According to hybrid DFT (HSE06), Zn₂BeS₃ in P4̄m2 has an atomic volume of 18.0 Å^3/atom.

According to hybrid DFT (HSE06), LiLu₂AgMg₈S₁₂ in Pm has a theoretical energy band gap of 3.02 eV.